DFT results

Crystal; Symmetry; Case; Method; Result; observed
(041)-oriented TaW2B surface; No. 63; -; DFT (r2SCAN); work function 4.58 eV; -
W3Tc; No. 225; -; DFT (r2SCAN); "density 17.38 g/cm³; cohesive energy 7.49 eV/atom; states at Fermi level 0.72 per eV per atom"; -
KAgTa2O6; No. 155; -; TASK; theoretical band gap 3.10 eV; -
(0001)-oriented ScMg9N2 surface; No. 160; -; DFT (PBEsol); surface energy 0.71 J/m²; -
ZnSi3P2; I-4m2; -; hybrid DFT (HSE06); theoretical band gap 0.71 eV; -
In2O3; P42cm; no spin; DFT (r2SCAN); theoretical band gap 1.43 eV; In2O3 (Ia-3): band gap 2.72 eV (single crystal, indirect, optical absorption)
Y4Se3S; No. 166; -; isotropic Eliashberg theory in r2SCAN; superconducting temperature by isotropic Eliashberg theory 1.5 K; -
TlIn2P3S12; No. 5; -; DD-r2SCANH with spin-orbit coupling; theoretical band gap 3.05 eV; -
LiCuMn5Te8; No. 111; -; DFT (r2SCAN); "shear modulus 5 GPa; Young's modulus 15 GPa"; -
CuTaO3; No. 167; -; r2SCAN+rVV10; formation energy -2.28 eV per atom; -
CdInTeI; No. 160; -; r2SCAN+rVV10; "density 5.29 g/cm³; energy above competing phases 99 meV/atom; cohesive energy 2.39 eV/atom"; -
WB6O12; No. 148; -; DFT (r2SCAN); "shear modulus 20 GPa; Young's modulus 50 GPa"; -
Cs3KPdPtC4; Cm; -; DFT (r2SCAN); "density 4.66 g/cm³; energy above competing phases 14 meV/atom; cohesive energy 4.42 eV/atom"; -
(100)-oriented Al9Sb7Te3 surface; No. 8; -; r2SCAN+rVV10; surface energy 0.64 J/m²; -
Be2GeO4; No. 82; temperature: 300; Boltzmann equation in r2SCAN; "mean lattice thermal conductivity in r2SCAN at 300 K 56.7 W/(m K); lattice thermal conductivity in its worst direction at 300 K by the Boltzmann equation in r2SCAN 51.97 W/(m K); ratio of the best direction's lattice thermal conductivity to the worst's at 300 K by the Boltzmann equation in r2SCAN 1.14; mean width of the phonons, as a share of their frequency, at 300 K by the Boltzmann equation in r2SCAN 0.40 %; share of the lattice thermal conductivity that is tunnelling between modes at 300 K by the Boltzmann equation in r2SCAN 0.00 %"; -
Rb9In4As7; No. 2; temperature: 300; Boltzmann equation in r2SCAN+rVV10; "mean lattice thermal conductivity at 300 K by the Boltzmann equation in r2SCAN 0.37 W/(m K); lattice thermal conductivity in its worst direction at 300 K by the Boltzmann equation in r2SCAN 0.32 W/(m K); ratio of the best direction's lattice thermal conductivity to the worst's at 300 K by the Boltzmann equation in r2SCAN 1.25; mean width of the phonons, as a share of their frequency, in r2SCAN with dispersion forces at 300 K 4.6 %"; -
Cd3Ni2InO6; No. 12; -; r2SCAN, for the best-conducting or the mean polarisation; energy of the lowest plasmon for the best-conducting or the mean polarisation 1.69 eV; -
K2BaS2; No. 164; -; hybrid DFT (HSE06); volume 32.8 Å³ per atom; -
ZrBeP; No. 194; -; DFT (r2SCAN); "density 5.30 g/cm³; energy above competing phases 167 meV/atom; cohesive energy 5.18 eV/atom; states at Fermi level 0.46 per eV per atom"; -
Ba3CdTi4O12; Im-3m; (411) surface; DFT (r2SCAN); surface energy 0.90 J/m²; -
bismuthinite (Bi2S3); Pnma; -; r2SCAN+rVV10; bulk modulus 36 GPa; bulk modulus 36.6 GPa
β-Hg(IO3)2; -; -; QSGW with the vertex; "band gap by QSGW with the vertex 5.22 eV; least direct gap by QSGW with the vertex 5.30 eV"; -
rock-salt MgSe; Fm-3m; -; r2SCAN+rVV10; "shear modulus 48 GPa; Young's modulus 116 GPa"; -
pyrochlore Pt2In2O7; -; -; hybrid DFT (HSE06); "theoretical least direct gap 3.83 eV; density 9.87 g/cm³; energy above competing phases -106 meV/atom"; -